First-principles data

When rock-salt ZnO co-doped with 8.33 at.% Li and 8.33 at.% Ga (cation basis) (zero pressure, one Zn40Li4Ga4O48 SQS) is calculated with GGA-PBEsol (remark: the same calculation in r2SCAN+rVV10 missed its lab check), the ΔE relative to wurtzite is 152.4 meV per formula unit.
When Ga-doped layered hexagonal Al0.67Sc0.33N (8.33% of cation sites, layers held flat) (zero pressure, one Al28Sc16Ga4N48 SQS) is calculated with HSE06 on r2SCAN+rVV10 geometries (remark: not checked against measurements), the ΔE relative to wurtzite is 94.3 meV per formula unit.
When layered hexagonal (held flat) Zn0.67Mg0.33O with Ti on 2.08% of the cation sites and compensating vacancies on 2.08% of the cation sites (stress-free, one quasi-random Zn30Mg16TiO48 cell) is calculated with r²SCAN (remark: not checked against measurements), the ΔE relative to wurtzite is 28.1 meV per formula unit.
We ran r²SCAN on rock-salt AlN co-doped with 16.7 at.% Mg and 16.7 at.% Zr (cation basis) (zero pressure, one Al32Mg8Zr8N48 SQS) (remark: the same calculation in r2SCAN+rVV10 missed its lab check) and found that its ΔE relative to wurtzite is 182.6 meV per formula unit.
When planar-constrained hexagonal h-GaN doped with Zr on 12.5% of cation sites and charge-balanced by 4.17% cation vacancies (zero pressure, one Ga40Zr6N48 SQS) is calculated with HSE06 on r2SCAN+rVV10 geometries (remark: not checked against measurements), the ΔE relative to wurtzite is 309.3 meV per formula unit.
When indium-doped Al0.67Sc0.33N, rocksalt phase, doping level 12.5% of cation sites (zero pressure, one Al26Sc16In6N48 SQS) is calculated with DFT-LDA (remark: the same calculation in r2SCAN+rVV10 missed its lab check), the ΔE relative to wurtzite is 89.7 meV per formula unit.
We ran GGA-PBEsol on Ca-Hf co-doped h-BN-like AlN (8.33% Ca, 8.33% Hf of cation sites), constrained to be planar (zero pressure, one Al40Ca4Hf4N48 SQS) (remark: not checked against measurements) and found that its ΔE relative to wurtzite is 150.2 meV per formula unit.
We ran DFT-LDA on Sc-doped layered hexagonal GaN (29.2% of cation sites, layers held flat) (zero pressure, one Ga34Sc14N48 SQS) (remark: not checked against measurements) and found that its ΔE relative to wurtzite is 217.1 meV per formula unit.
When sphalerite-structure AlN:(Zn,Si) with 25 at.% Zn and 25 at.% Si relative to all cations (zero pressure, one Al24Zn12Si12N48 SQS) is calculated with HSE06 on r2SCAN+rVV10 geometries (remark: not checked against measurements), the ΔE relative to wurtzite is 19.5 meV per formula unit.
When lutetium-doped GaN, rocksalt phase, doping level 8.33% of cation sites (zero pressure, one Ga44Lu4N48 SQS) is calculated with r²SCAN (remark: the same calculation in r2SCAN+rVV10 missed its lab check), the ΔE relative to wurtzite is 803.2 meV per formula unit.
When zincblende Al0.67Sc0.33N with 12.5% Lu cation substitution (zero pressure, one Al26Sc16Lu6N48 SQS) is calculated with DFT-LDA (remark: not checked against measurements), the ΔE relative to wurtzite is 147.5 meV per formula unit.
We ran HSE06 on r2SCAN+rVV10 geometries on planar-constrained hexagonal h-AlN doped with Si on 12.5% of cation sites and charge-balanced by 4.17% cation vacancies (zero pressure, one Al40Si6N48 SQS) (remark: not checked against measurements) and found that its ΔE relative to wurtzite is 219.0 meV per formula unit.
When (Mg, O)-codoped zb-Al0.67Sc0.33N (Mg on 8.33% of cation sites, O on 8.33% of anion sites) (zero pressure, one Al28Sc16Mg4N44O4 SQS) is calculated with DFT-LDA (remark: not checked against measurements), the ΔE relative to wurtzite is 118.8 meV per formula unit.
When rock salt GaN with Lu on 41.7% of the cation sites (stress-free, one quasi-random Ga28Lu20N48 cell) is calculated with r2SCAN+rVV10 (remark: this method missed its lab check), the ΔE relative to wurtzite is 299.7 meV per formula unit.
We ran r2SCAN+rVV10 on zincblende ZnO with 8.33% Mg cation substitution (zero pressure, one Zn44Mg4O48 SQS) (remark: not checked against measurements) and found that its ΔE relative to wurtzite is 19.7 meV per formula unit.
We ran r²SCAN on sphalerite-type Al0.75Sc0.25N with 18.8% Be occupancy of the cation sites and a compensating vacancy fraction of 6.25% on the N sites (zero pressure, one Al27Sc12Be9N45 SQS) (remark: not checked against measurements) and found that its ΔE relative to wurtzite is 84.0 meV per formula unit.
When layered hexagonal (held flat) AlN with Mg on 4.17% of the cation sites and Ti on 4.17% of the cation sites (stress-free, one quasi-random Al44Mg2Ti2N48 cell) is calculated with HSE06 on r2SCAN+rVV10 geometries (remark: not checked against measurements), the ΔE relative to wurtzite is 175.7 meV per formula unit.
We ran r2SCAN+rVV10 on layered hexagonal (held flat) GaN with Sc on 50% of the cation sites, with the dopants filling adjacent basal planes in turn (stress-free, Ga24Sc24N48 cell) (remark: not checked against measurements) and found that its ΔE relative to wurtzite is 82.0 meV per formula unit.
We ran DFT-LDA on silicon-doped rocksalt AlN, dopant site fraction 18.8%, compensating cation-vacancy site fraction 6.25% (zero pressure, one Al36Si9N48 SQS) (remark: the same calculation in r2SCAN+rVV10 missed its lab check) and found that its ΔE relative to wurtzite is 224.1 meV per formula unit.
When sphalerite-type Al0.75Sc0.25N with 6.25% Zn occupancy of the cation sites and a compensating vacancy fraction of 2.08% on the N sites (zero pressure, one Al33Sc12Zn3N47 SQS) is calculated with DFT-LDA (remark: not checked against measurements), the ΔE relative to wurtzite is 90.2 meV per formula unit.
We ran r²SCAN on ytterbium-doped AlN, rocksalt phase, doping level 4.17% of cation sites (zero pressure, one Al46Yb2N48 SQS) (remark: the same calculation in r2SCAN+rVV10 missed its lab check) and found that its ΔE relative to wurtzite is 359.3 meV per formula unit.
When zincblende AlN with 16.7% B cation substitution (zero pressure, one Al40B8N48 SQS) is calculated with DFT-LDA (remark: not checked against measurements), the ΔE relative to wurtzite is 38.7 meV per formula unit.
When rock salt GaN with Y on 41.7% of the cation sites (stress-free, one quasi-random Ga28Y20N48 cell) is calculated with HSE06 on r2SCAN+rVV10 geometries (remark: the same calculation in r2SCAN+rVV10 missed its lab check), the ΔE relative to wurtzite is 341.2 meV per formula unit.
We ran HSE06 on r2SCAN+rVV10 geometries on La-doped layered hexagonal AlN (8.33% of cation sites, layers held flat) (zero pressure, one Al44La4N48 SQS) (remark: not checked against measurements) and found that its ΔE relative to wurtzite is 268.6 meV per formula unit.
When Li-V co-doped h-BN-like AlN (4.17% Li, 4.17% V of cation sites), constrained to be planar (zero pressure, one Al44Li2V2N48 SQS) is calculated with DFT-LDA (remark: not checked against measurements), the ΔE relative to wurtzite is 122.0 meV per formula unit.
We ran r²SCAN on planar-constrained hexagonal h-GaN doped with Zr on 6.25% of cation sites and charge-balanced by 2.08% cation vacancies (zero pressure, one Ga44Zr3N48 SQS) (remark: not checked against measurements) and found that its ΔE relative to wurtzite is 386.4 meV per formula unit.
We ran r²SCAN on zincblende AlN with 25% Lu cation substitution (zero pressure, one Al36Lu12N48 SQS) (remark: not checked against measurements) and found that its ΔE relative to wurtzite is 105.0 meV per formula unit.
We ran HSE06 on r2SCAN+rVV10 geometries on rock-salt AlN co-doped with 8.33 at.% Zn and 8.33 at.% Hf (cation basis) (zero pressure, one Al40Zn4Hf4N48 SQS) (remark: the same calculation in r2SCAN+rVV10 missed its lab check) and found that its ΔE relative to wurtzite is 283.2 meV per formula unit.
When rock salt GaN with Ca on 4.17% of the cation sites and Hf on 4.17% of the cation sites (stress-free, one quasi-random Ga44Ca2Hf2N48 cell) is calculated with HSE06 on r2SCAN+rVV10 geometries (remark: the same calculation in r2SCAN+rVV10 missed its lab check), the ΔE relative to wurtzite is 802.4 meV per formula unit.
We ran r²SCAN on In-doped layered hexagonal Al0.75Sc0.25N (2.08% of cation sites, layers held flat) (zero pressure, one Al35Sc12InN48 SQS) (remark: not checked against measurements) and found that its ΔE relative to wurtzite is 135.1 meV per formula unit.
We ran r²SCAN on Mg-Ta co-doped h-BN-like AlN (16.7% Mg, 8.33% Ta of cation sites), constrained to be planar (zero pressure, one Al36Mg8Ta4N48 SQS) (remark: not checked against measurements) and found that its ΔE relative to wurtzite is 133.0 meV per formula unit.
We ran HSE06 on r2SCAN+rVV10 geometries on zinc blende ZnO with uncompensated vacancies on 4.17% of the O sites (fully relaxed Zn48O46 supercell) (remark: not checked against measurements) and found that its ΔE relative to wurtzite is 21.9 meV per formula unit.